Simulation summary

r²SCAN+SOC predicts that AgZn2GaSe4 in Pm, monoclinic (remark: The undoped crystal's own electrons and holes change the coefficient by 10 μV/K or more up to 10¹⁹ per cm³ at 300 K, up to 10²⁰ at 600 K and up to 10²⁰ at 900 K, and the second set's often at heavier doping and lower temperature too. Those values, of which some even have their sign reversed, hang on the gap, and on giving electrons and holes the same relaxation time. r2SCAN usually makes a gap too narrow. HSE06 gives these bands a gap of 0.53 eV) has a undoped Seebeck coefficient (best conducting, 300 K) of 2 μV/K, a undoped Seebeck coefficient (best conducting, 600 K) of 1 μV/K, a undoped Seebeck coefficient (best conducting, 900 K) of -9 μV/K, a undoped Seebeck coefficient (second, 300 K) of -130 μV/K, a undoped Seebeck coefficient (second, 600 K) of -122 μV/K and a undoped Seebeck coefficient (second, 900 K) of -120 μV/K.

r²SCAN predicts that CaTiTeO6 in P312, trigonal (remark: signs depend on the cell's orientation) has an ions' part of the Pockels coefficient (r22) of -3.31 pm/V and an ions' part of the Pockels coefficient (r41) of 0.83 pm/V.